formula  space group  functional  average volume per atom [Å³/atom]
WMoSe₂Te₂  P3m1  rev-vdW-DF2  23